Calculated properties

With RPBE at r2SCAN's lattice, we obtain for arsenic-site carbon adjacent to arsenic-site tellurium (C_As–Te_As) in CuAu-type InGaAs2 (In/Ga ordered on alternating (001) planes (real alloy mostly random), charge state 0, Cs symmetry) an average C–Ga bond length (2 bonds of the defect C, 64-site supercell, single k-point) of 2.027 Å.